formula & space group & case & method & formation energy from the elements [eV per atom] & experiment \\
\hline
CuCsO & Cmcm & - & r²SCAN & -1.07 & - \\
Fe2Co5Ga & Pbam & - & r²SCAN & -0.08 & - \\
II-Nb$_{2}$Ni$_{4}$O$_{9}$ & - & - & r2SCAN+U & -2.07 & - \\
hcp magnesium & - & - & r2SCAN+rVV10 & 0.00 & - \\
Ga$_{4}$V$_{2}$Hf & I4/mmm & - & r²SCAN & -0.44 & - \\
Ca5Zn3 & I4/mcm & - & r²SCAN & -0.19 & - \\
V$_{7}$O$_{13}$ & P$\bar{1}$ & - & r²SCAN & -2.66 & formation enthalpy -4811.5 kJ/mol, or -2.4934 eV/atom (298 K) \\
ZnScGaO4 & P21/m & - & r²SCAN & -2.59 & - \\
NbZrN & P4/nmm & - & GGA-PBEsol & -1.24 & - \\
Sn$_{7}$HfCd$_{8}$Cu$_{16}$Te$_{32}$ & I$\bar{4}$2m & - & r2SCAN+rVV10 & -0.26 & - \\
CaCd24Be7O32 & Cm & - & HSE & -1.41 & - \\
GaMg$_{3}$Sr & P2$_{1}$/m & - & r²SCAN & -0.21 & - \\
GaNi$_{16}$Ca$_{2}$ & R3m & - & r²SCAN & -0.09 & - \\
Ti3B2 & P4/mbm & - & r²SCAN & -0.64 & - \\
BeY$_{4}$I$_{5}$ & C2/m & - & r²SCAN & -1.15 & - \\
Sc11Mg9Ni4 & Cmmm & - & r²SCAN & -0.19 & - \\
cubic titanium disulfide & Fd$\bar{3}$m & - & r2SCANh & -1.52 & TiS2 (A (low-temperature solid), P-3m1): formation enthalpy -407.1 kJ/mol (298 K) \\
CaMnGe & P4/nmm & - & r²SCAN & -0.62 & - \\
Nb$_{36}$PbSr$_{5}$O$_{96}$ & C2 & - & r²SCAN & -2.94 & - \\
IrCo & P$\bar{6}$m2 & non-spin-polarized & r²SCAN & 0.26 & - \\
CrB-type strontium monogermanide & - & - & r²SCAN & -0.72 & - \\
wurtzite CdSe & P63mc & - & r2SCAN+rVV10 & -0.73 & formation enthalpy -143.8 kJ/mol, or -0.7452 eV/atom (α, 298.15 K, second law evaluation, transpiration vapour pressure) \\
CuSbTe & C2/m & - & optB86b-vdW & 0.06 & - \\
V$_{8}$Ca$_{7}$SrO$_{16}$ & C2 & - & r²SCAN & -2.69 & - \\
Hf$_{3}$Se$_{5}$ & P31m & - & vdW-DF-cx & -1.04 & - \\
Hg7Zn24GeS32 & Cm & - & r2SCANh & -0.81 & - \\
CaMnGe2O6 & C2/c & - & r2SCAN+U+rVV10 & -2.32 & - \\
maricite NaNiPO4 & Pnma & - & r2SCAN+U & -2.20 & - \\
AlPt$_{5}$Hf & P4/mmm & - & r²SCAN & -1.03 & - \\
AlSiO$_{3}$ & P$\bar{3}$1m & - & r2SCAN+rVV10 & -2.98 & - \\
SnTi$_{7}$O$_{16}$ & P1 & - & r2SCANh & -3.16 & - \\
Al$_{8}$In$_{3}$YSb$_{12}$ & P1 & - & HSEsol & -0.26 & - \\